{"compound": "trigonal Zn2Cd3MgO6", "space_group": "P3m1", "method": "PBE+D3(BJ)", "remark": "doubtful: it includes the strain energy of another functional's geometry", "alloy formation enthalpy from the P-3m1 parent compounds Mg2ZnO3 and Cd2ZnO3 [meV atom⁻¹]": 19.31}